| compound | space group | functional | mean atomic volume [Å³ per atom] |
|---|---|---|---|
| Na3LuCl6 | R-3 | WC | 26 |